First-principles data

Q: What does r²SCAN on r²SCAN+rVV10 geometries give for a surface Ru atom (bonded to 9 Ru, and to N of the adsorbate; 1.2 Å below the adsorbate-free surface's top heavy atom) beside intact adsorbed NH2 on 0.25 ML O(hcp)/Ru(0001)-(2×2) (0.99 nm⁻² coverage)?
A: The net Bader charge of the ruthenium atom in the ground state is 0.18 e and the Bader charge on core-ionised Ru, counting the hole's positive charge is -0.13 e.